With SCAN0, we obtain for Na2PtS2 (Cmc21) a calculated Eg of 3.2 eV.
With MACE-MPA-0 (machine-learned potential), we obtain for CuPtBa2 (No. 38) an average volume per atom of 31 A^3/atom.